Calculated properties

compound, symmetry, case, theory, result
trigonal Ta2Nb3V2N7, P3m1, -, HSE06 hybrid DFT, calculated energy gap between occupied and unoccupied states 0.000 eV
monoclinic Pt2NiCuAl6, Cm, "(010)-oriented surface, 4.1 Å slab", r2SCAN meta-GGA, surface energy γ 1.57 J m-2
HfRhSi, -, "(100) film, about 13 Å thick, with Ti for the outermost Hf", HSE06 hybrid DFT, calculated energy band gap 0.00 eV
tetragonal Cs2CuAuCl6, I4/mmm, "(100)-oriented surface, 3.6 Å slab", r2SCAN meta-GGA, ionization potential (IP) 5.45 eV